Calculated properties

hcp Co [P63/mmc], Sn on Co's site
functional: RPBE
remark: this method missed its lab check
change in formation energy at a hydrostatic volume change of -1.5%: 165 meV
change in formation energy at a hydrostatic volume change of +1.5%: -161 meV
change in formation energy at -2% biaxial strain in the (001) plane: 300 meV
change in formation energy at +2% biaxial strain in the (001) plane: -301 meV
change in formation energy at -1% strain under uniaxial stress along [100]: 41 meV
change in formation energy at +1% strain under uniaxial stress along [100]: -43 meV

the aqueous cleavage of the Si-Si bond of Si(OH)3-SiH2OH (a cluster model of silicon) by OH⁻, 3 further explicit waters, etchant at 1 mol/L, associative path
functional: DLPNO-CCSD(T)/CBS//B3LYP-D4 plus ωB97M-V/SMD solvation
remark: this method missed its lab check
Gibbs energy of the product complex relative to the separated reactants (25 °C): -154.7 kJ/mol

gaseous GeFCl2⁻, singlet, anion of: dichlorofluorogermyl radical
functional: ωB97X-D3(BJ)
harmonic wavenumber (mode 1 of 6 in ascending order): 124 cm-1
harmonic wavenumber (mode 2 of 6 in ascending order): 174 cm-1
harmonic wavenumber (mode 3 of 6 in ascending order): 203 cm-1
harmonic wavenumber (mode 4 of 6 in ascending order): 297 cm-1
harmonic wavenumber (mode 5 of 6 in ascending order): 326 cm-1
harmonic wavenumber (mode 6 of 6 in ascending order): 582 cm-1

the reaction cyclo[CH(SiCl)CHCHCHCH]* → cyclo[CH(Si)CHCHCHCH]* + Cl* on Si-terminated TiSi(210) (axes b < c < a)
functional: harmonic transition-state theory on RPBE//rev-vdW-DF2
log10 of the forward rate constant in s⁻¹ (200 °C): 11.2
log10 of the forward rate constant in s⁻¹ (300 °C): 11.5
log10 of the forward rate constant in s⁻¹ (400 °C): 11.7
log10 of the backward rate constant in s⁻¹ (300 °C, per site at unit coverages): 11.9

cubic Rh2As [Fm-3m], r2SCAN-optimized geometry
functional: r²SCAN + Boltzmann transport with a constant mean free path
remark: not checked against measurements
transverse orbital magnetoresistance Δρ/ρ (averaged over three axes, with field times mean free path at 100 T nm): 0.29 %
transverse orbital magnetoresistance Δρ/ρ (averaged over three axes, with field times mean free path at 1000 T nm): 14 %
longitudinal orbital magnetoresistance Δρ/ρ (averaged over three axes, with field times mean free path at 100 T nm): 0.077 %
longitudinal orbital magnetoresistance Δρ/ρ (averaged over three axes, with field times mean free path at 1000 T nm): 2.0 %

amorphous H12Si108 (a-Si:H, 10 at.% H), one HCl molecule, at the diffusion bottleneck of one model cell, within a ring of 16 silicon atoms, centred 1.29 Å from the nearest atom of the undistorted glass, with a closest contact of 1.34 Å between H and H
functional: PBE0-D3(BJ) on r²SCAN+rVV10 geometries
remark: not checked against measurements; a learned potential made the glass; for the intact gas, which may also react with the glass
barrier to permeation (highest point of the easiest path through the glass, relative to the free gas): 1.67 eV
barrier to diffusion (highest point of the easiest path through the glass, relative to the lowest site): 1.74 eV

oxygen vacancy (V_O) close to the interface between amorphous HfO2 and amorphous In2O3, 2.4 Å into the amorphous In2O3 from interface 1, total charge +1, reaction: H in the O vacancy → the vacancy + H on a nearby anion
functional: r²SCAN + harmonic transition-state theory
remark: one path at one site in one model; only H's modes are counted; no tunnelling; not checked against measurements
kinetic isotope effect on the forward rate, hydrogen over deuterium (at 125 °C): 1.8
kinetic isotope effect on the forward rate, hydrogen over deuterium (at 400 °C): 1.6

the aqueous equilibrium C8H6O4 ⇌ C8H5O4⁻ + H⁺, ligand, in any protonation state: phthalate
functional: ωB97M-V/SMD//B3LYP-D4 with no outer waters and a literature proton hydration energy
remark: this method missed its lab check; the method's mean absolute error on like measurements is 3.0 log units
pKa at 25 °C: 3.8
standard Gibbs energy of reaction at 25 °C: 21.5 kJ/mol